DFT results

compound & space group & theory & ⟨q$_{Bader}$⟩(Tm) [e] & ⟨q$_{Bader}$⟩(Mn) [e] & ⟨q$_{Bader}$⟩(Ge) [e] \\
\hline
TmMn2Ge2 & I4/mmm & r2SCAN & 1.64 & 0.39 & -1.21 \\